Calculated properties

- FeCuSi4 (R-3m, #166): r²SCAN electronic DOS in a window of about ±0.2 eV centered on the Fermi energy 0.276 states/eV per atom
- NiAs-type NiSe, biaxially strained by +2% in the (0001) plane, cell otherwise fixed: PBE electronic DOS in a window of about ±0.2 eV centered on the Fermi energy 0.772 states/eV per atom, E(ε) − E(0) 9.872 meV atom⁻¹, mean in-plane stress (negative in compression) 5.026 GPa
- TaMoSe4, atomically thin sheet: MS2 electronic DOS in a window of about ±0.2 eV centered on the Fermi energy 0.550 states/eV per atom
- Li2Sn2C3 (R3m, #160), biaxially strained by +1.6% in the (0001) plane, cell otherwise fixed: PBEsol electronic DOS in a window of about ±0.2 eV centered on the Fermi energy 0.348 states/eV per atom, E(ε) − E(0) 4.541 meV atom⁻¹, mean in-plane stress (negative in compression) 3.401 GPa
- Pt2Ni2SiGe3 (Pm, #6), +0.5% axial strain in the [001] direction: PBE electronic DOS in a window of about ±0.2 eV centered on the Fermi energy 0.397 states/eV per atom, E(ε) − E(0) 0.190 meV atom⁻¹, uniaxial stress (tension positive) 0.595 GPa
- Zr2TaTiSi4 (Pm, #6), uniaxial strain ∥ [100]: +3%, transverse dimensions constant: PBEsol electronic DOS in a window of about ±0.2 eV centered on the Fermi energy 0.430 states/eV per atom, E(ε) − E(0) 13.72 meV atom⁻¹, uniaxial stress (tension positive) 8.817 GPa
- PbSn (R-3m, #166): LDA electronic DOS in a window of about ±0.2 eV centered on the Fermi energy 0.491 states/eV per atom, mean Fermi speed 14.17 10⁵ m/s
- B1 NbC, under biaxial strain of +1.6% in the (001) plane: optB88-vdW electronic DOS in a window of about ±0.2 eV centered on the Fermi energy 0.396 states/eV per atom, mean Fermi speed 7.628 10⁵ m/s, E(ε) − E(0) 12.31 meV atom⁻¹, mean in-plane stress (negative in compression) 10.48 GPa